DFT results

B3LYP-D4/C-PCM with 12 explicit outer waters run on aqueous [Ag(SO4)(OH)]²⁻, linear, singlet, ligand bound by 1 sulfuryl O; ligand, in any protonation state: sulfate finished: ⟨d(Ag–O_sulfuryl)⟩ = 2.169 Å, average Ag–OH bond length = 2.118 Å, hydrogen-bond number NHB (donor: solute, acceptor: outer waters) = 1, number of H-bonds accepted by the solute from the outer waters = 10
RPBE run on GeTe (R3m), polar rhombohedral structure, in shear on (0001) along [-12-10], other stresses relaxed finished: Cauchy shear stress τ under 1.4% shear deformation = 0.17 GPa, Cauchy shear stress τ under 3.5% shear deformation = 0.43 GPa, Cauchy shear stress τ under 5.2% shear deformation = 0.56 GPa, Cauchy shear stress τ under 6.1% shear deformation = 0.62 GPa, Cauchy shear stress τ under 7% shear deformation = 0.65 GPa